Calculated properties

Q: What does MS-PBEl give for the neutral Mo vacancy (VMo) in MoMnGaC (P63mc, hexagonal) (32-atom supercell, elemental reference states) (remark: doubtful: it includes the strain energy of another functional's geometry)?
A: The ΔE_f is 1.9 eV.

Q: What does PET-OMat-S (machine-learned potential) give for the neutral Tl vacancy (VTl) in PdAgTl2Cl6 (Fm-3m, cubic) (40-atom supercell, elemental reference states)?
A: The ΔE_f is 1.9 eV.